β-Si3N4, Na_i, defect charge +1, conc. 1E20 cm-3, w/o free-carrier scattering, directional avg. by r2SCAN + T-matrix and Boltzmann transport (remark: this method missed its lab check on dopants that give free carriers; the defect's scattering is probably a little low; this method makes the pure crystal's conductivity far too high; rough, as an atom is too loosely held to be harmonic) -> added thermal resistivity at 300 K 1.8 m K/kW